formula, space group, system, experiment, method, remark, result
CrWGe2Si2, "Amm2, No. 38", "+2% (100) biaxial strain, out-of-plane dimension fixed", -, PBE, -, computed band gap 0.00 eV
Al2AsP, "P-4m2, No. 115", -, -, PBE+D3(BJ), -, computed band gap 1.20 eV
In2SeS, -, "sheet, in-plane ε_xx = ε_yy = -2%", -, PBEsol, doubtful, electron affinity 4.56 eV
SnHfSi2O8, "Pmmm, No. 47", -, -, PBE, -, mean electron effective mass 0.34 m_e
NbTa2K3O9, "P4/mmm, No. 123", -, -, PBEsol, -, shear modulus (Hill average) 125.8 GPa; Young's modulus (Hill average) 311.6 GPa; elastic constant C11 442.1 GPa; elastic constant C12 77.32 GPa; elastic constant C13 77.26 GPa
W4S3Se5, "Cm, No. 8", -, -, PBE+D3(BJ), -, hole mass (harmonic mean over directions) 0.752 m_e
zincblende aluminium nitride, -, -, "AlN (P63mc): longitudinal speed of sound 11 km/s, transverse speed of sound 6360 m/s; AlN (wurtzite, P63mc): Knoop hardness 1200 kgf/mm², or 11.77 GPa (300 K), Debye temperature 1150 K", PET-OMat-S (machine-learned potential), -, Vickers hardness (empirical estimate) 18.93 GPa; longitudinal speed of sound in a polycrystal 10.58 km/s; transverse speed of sound in a polycrystal 6.268 km/s; elastic Debye temperature 939.1 K
Ga5As4Sb, "R3m, No. 160", -1.2% axial strain in the [0001] direction, -, GFN1-xTB (tight binding), -, "energy relative to the unstrained cell 1.055 meV/atom; uniaxial stress, positive in tension -1.120 GPa"
cubic BaTiO3, Pm-3m, -, "band gap 3.41 eV (thermal gap from high-temperature equilibrium conductivity (above 600 C), conductivity minimum vs PO2)", GW (G0W0@PBEsol), -, computed smallest direct gap 3.286 eV
PdSr2O3, "Immm, No. 71", -, -, WC, -, lowest optical phonon at the zone centre (negative if imaginary) -132.4 cm⁻¹
Al2Ga3In3P8, "P3m1, No. 156", -, -, LDA, -, hole mass (harmonic mean over directions) 0.258 m_e
AlW2N3, "P3m1, No. 156", -, -, PW91, doubtful: it includes the strain energy of another functional's geometry, formation energy -0.69 eV/atom
SrCaAl2O6, P4/mmm, at 9 GPa, -, PBE, -, volume 10.4 Å³/atom
Re2S3Te, "P3m1, No. 156", -, -, LDA (VWN), -, density of states within about 0.2 eV of the Fermi level 0.798 states/eV per atom; spin polarisation near the Fermi level 7.14 %; largest spin moment on one atom 0.192 μB
Al4P3As, Amm2, -, -, PET-OMAD-S (machine-learned potential), -, formation energy -0.53 eV/atom
TiWAlC, P-6m2, P-6m2 order with 0% unlike pairs, -, r2SCAN, doubtful: it includes the strain energy of another functional's geometry, energy relative to the P-3m1 order 17.89 meV/atom